First-principles data

crystal & space group & case & functional & result \\
\hline
VNi2Ga & I4/mmm & - & PBEsol+DMFT & largest local d moment surviving at long times in the paramagnet 0.413 Bohr magnetons; largest instantaneous d-shell magnetic moment 1.917 Bohr magnetons; quasiparticle mass enhancement 1.450 \\
CaLu2Po4 & P2/m & neutral vacancy on the lutetium sublattice (site 2 of 2), 28-atom cell, from the pure elements & DFT-r2SCAN & formation energy 4.77 eV \\
MgSc2MoO6 & R3 & neutral scandium antisite on the molybdenum site, 40-atom cell & DFT-r2SCAN & net magnetic moment of the simulation cell (spin only) 5 Bohr magnetons; largest atomic spin magnetic moment 0.971 Bohr magnetons \\
Fe5Co3PtNi (110) & P4mm & 7.7 Å film & EAM (force field) & surface energy σ 1.92 J m-2 \\
TaNbGe4 & C2/m & - & PET-OMat-S (machine-learned potential) & formation energy from the elements -0.22 eV/atom \\
Ag2ZnAlF7 weberite & - & cadmium atom occupying a silver lattice site (8-fold site), 1 in 8 & MACE-MPA-0+D3(BJ) (machine-learned potential) & substitutional energy -1.41 eV \\
Rb2NaIrBr6 & P-3m1 & - & DFT-r2SCAN & orientationally averaged effective hole mass (harmonic average) 2.664 mₑ \\
Co3Pt5 & Cmmm & neutral Co vacancy (next to 4 Co and 8 Pt), 32-atom cell & DFT-r2SCAN & density of states N(E) averaged over approximately EF ± 0.4 eV 0.781 states/eV per atom; spin polarization around the Fermi energy -36.31 %; net magnetic moment of the simulation cell (spin only) 30.78 Bohr magnetons; largest atomic spin magnetic moment 2.267 Bohr magnetons \\